First-principles data

compound  symmetry  system  functional  result  experiment
Sn3GeSi3  Cm  -  r²SCAN  lattice constant a 13.83 Å; lattice constant b 4.202 Å; lattice constant c 12.72 Å; density 4.633 g/cm³; mean distance to the nearest neighbour 2.479 Å; β of the conventional cell 95.75 °  -
quicksilver (Hg)  P6/mmm  uniaxial strain ε = +0.8% along [0001]  r²SCAN  lattice constant a 5.436 Å; lattice constant c 3.228 Å; density 12.10 g/cm³; mean distance to the nearest neighbour 3.168 Å; shortest distance from Hg to its first shell of neighbours 3.138 Å; longest distance from Hg to its first shell of neighbours 3.529 Å  unstrained Hg (solid, R-3m): density 14.193 g/cm³ (solid at melting point)
tetragonal lead(II) titanate  P4mm  -  GGA-PBEsol  lattice constant a 3.875 Å; lattice constant c 4.209 Å; density 7.965 g/cm³; mean distance to the nearest neighbour 1.996 Å  a = 3.9, c = 4.14 Å (tetragonal perovskite (E2_1)), density 7.9 g/cm³ (single crystal)
Mg4AlNbO8  I-4  -  GGA-PBE  lattice constant a 7.210 Å; lattice constant c 6.943 Å; density 3.175 g/cm³; mean distance to the nearest neighbour 1.863 Å; shortest distance from Nb to its first shell of neighbours 1.861 Å; longest distance from Nb to its first shell of neighbours 1.861 Å  -